Q: What does DFT (LDA) give for Nb1 Ni1 Si1 [F-43m] (biaxially strained by -2.25% in the (111) plane, cell otherwise fixed)?
A: The theoretical band gap is 0.00 eV.

Task: estimate the EAM (force field) result for Co9 Mo1 Ta2 [R3m].
Answer: elastic constant C44 52.92 GPa, Poisson's ratio (Hill average) 0.370, longitudinal speed of sound in a polycrystal 4.900 km/s, transverse speed of sound in a polycrystal 2.226 km/s and elastic Debye temperature 324.5 K

Q: What does revPBE give for Ag1 Ta3 W4 [Pm] (uniaxial strain ∥ [010]: +1%)?
A: The density of states within about 0.2 eV of the Fermi level is 0.707 states/eV per atom.

Q: What does DFT-PBE give for Ag1 Ta1 W3 [Cm] (remark: doubtful: the average over energy may be far from the value at the Fermi level itself, and can even change the other way)?
A: The density of states within about 0.2 eV of the Fermi level is 0.649 states/eV per atom.

Q: What does PBE+D3(BJ) give for ordered GaTe0.5Se0.5 [P-6m2]?
A: The elastic constant C33 is 38.51 GPa, the elastic constant C44 is 9.61 GPa and the Poisson's ratio (Hill average) is 0.246.

Q: What does DFT-r2SCAN give for cubic cadmium sulphide [F-43m] (uniaxial strain ∥ [001]: +3%)?
A: The theoretical smallest direct gap is 1.474 eV.
Experiment gives unstrained CdS (zincblende, F-43m) a band gap of 2.4 eV (300 K, direct).

Task: estimate the SevenNet-l3i5 (machine-learned potential) result for Co1 Fe1 Ni1 [P3m1] (uniaxial strain ∥ [0001]: -1.5%).
Answer: volume 10.9 Å³/atom

Q: What does DFT-r2SCAN give for Ga4Al2N3P3 [Cm] (-4.5% biaxial strain in the (100) plane, other dimensions held)?
A: The theoretical band gap is 0.20 eV.

Task: estimate the revTPSS result for Fe2 Ni1 Pt1 [Pmmm].
Answer: net magnetic moment 1.68 μB/atom

Q: What does DFT-PBEsol give for Ba2 Mo1 O6 Ti1 [P4/mmm]?
A: The volume is 12.8 Å³/atom.

Task: estimate the MACE-MPA-0 (machine-learned potential) result for Mn3 Mo3 Sn2 [Pm] (remark: without LO-TO splitting).
Answer: highest zone-center phonon frequency 208 cm-1

Q: What does DFT (LDA) give for titanium(IV) sulfide (TiS2) [P-3m1] (biaxially strained by -3% in the (0001) plane)?
A: The lowest optical phonon at the zone centre (negative if imaginary) is 212.1 cm⁻¹.